Simulation summary

r2SCAN gives HgZn2Cd2STe4 (P1) (P1 order with 56% unlike pairs) an electron effective mass of 0.09 electron masses.
TASK gives VMo2O8 (P-3m1) a magnetic moment of 0.09 μB per atom.
PBEsol gives rhombohedral SrMgSn₂O₆ (R3, no. 146) a formation energy of -2.21 eV per atom.
HSE06+D3 gives triclinic C₂₀H₂₀S₂ (P1̄, no. 2) (at 2 GPa) (remark: doubtful) a hole mass (harmonic mean over directions) of 2.120 m_e.
LAK predicts that tetragonal Mg₃TiRh₄ (P4/mmm, no. 123) (+3.6% uniaxial strain along [001], other dimensions held) has a density of states within about 0.2 eV of the Fermi level of 0.356 states/eV per atom.
r2SCAN+D3(BJ) predicts that monoclinic C₅H₄Br₂OS₂ (C2/c, no. 15) has a shortest distance from S to its first shell of neighbours of 1.737 Å and a longest distance from S to its first shell of neighbours of 1.770 Å.
rSCAN gives tetragonal NbAu (P4/mmm, no. 123) (+2% biaxial strain in the (001) plane, other dimensions held) a density of states within about 0.2 eV of the Fermi level of 0.736 states/eV per atom and a mean Fermi velocity of 5.634 10⁵ m/s.
vdW-DF2 predicts that orthorhombic Zr₂Ru₃NiSi₂Ge (Amm2, no. 38) has a density of states within about 0.2 eV of the Fermi level of 0.637 states/eV per atom.
r2SCAN predicts that trigonal CdGeTeO₆ (P3̄1c, no. 163) has a volume of 12.0 Å³ per atom.
r2SCAN predicts that monoclinic Sn₇S₂Se₂Te₃ (C2/m, no. 12) has a volume of 28.7 Å³ per atom.
LDA predicts that C10H12Cl2AgN4O2 (P-1) (remark: doubtful: the average over energy may be far from the value at the Fermi level itself, and can even change the other way) has a density of states within about 0.4 eV of the Fermi level of 0.088 states/eV per atom.
PBEsol gives trigonal Y₉In₃O₂ (P3̄m1, no. 164) (+3.6% shear strain between [11-20] and [1-100]) a density of states within about 0.4 eV of the Fermi level of 0.771 states/eV per atom, an energy relative to the unstrained cell of 4.134 meV/atom and a shear stress of 1.583 GPa.
r2SCAN predicts that tetragonal CrNi₂Al (P4₂/mmc, no. 131) has a density of states within about 0.4 eV of the Fermi level of 0.683 states/eV per atom, a spin polarisation near the Fermi level of 15.18 %, a largest spin moment on one atom of 3.295 μB and an energy relative to the Fm-3m order of 50.63 meV/atom.
r2SCAN predicts that cubic TiIrCoCu (F4̄3m, no. 216) has an elastic constant C12 of 185.7 GPa, an elastic constant C44 of 106.3 GPa, a largest spin moment on one atom of 1.444 μB and a Poisson's ratio (Hill average) of 0.385.
MS0 predicts that tetragonal CoPt₃ (P4/nmm, no. 129) has a calculated band gap of 0.00 eV.
PET-OMat-S (machine-learned potential) gives rhombohedral Nb₈CuNi₃Pt₁₂ (R3̄m, no. 166) (remark: without LO-TO splitting) a highest zone-center phonon of 336 cm⁻¹.